DFT results

At the AM05 level, the (11-20) surface of yttrium carbide Y3C2 [#166] (9.0 Å film) shows a work function φ of 1.92 eV.